Calculated properties

LAK gives LaIn [Cmcm, orthorhombic] a near-Fermi-level density of states (DOS, window half-width ≈ 0.2 eV) of 0.943 states/eV per atom and a mean magnitude of the group velocity on the Fermi surface of 2.210 10⁵ m/s.
DFT (r2SCAN) gives Pt3Ag5 [R-3m, rhombohedral] (remark: doubtful) a near-Fermi-level density of states (DOS, window half-width ≈ 0.2 eV) of 0.338 states/eV per atom.
DFT (r2SCAN) predicts that YFe2P2 [I4/mmm] (on the lattice of YRu2P2) has a near-Fermi-level density of states (DOS, window half-width ≈ 0.2 eV) of 0.449 states/eV per atom.
DFT (PBEsol) predicts that SrAuAs [P-6m2] (on the lattice of SrAuP) has a near-Fermi-level density of states (DOS, window half-width ≈ 0.2 eV) of 0.301 states/eV per atom and a mean magnitude of the group velocity on the Fermi surface of 4.328 10⁵ m/s.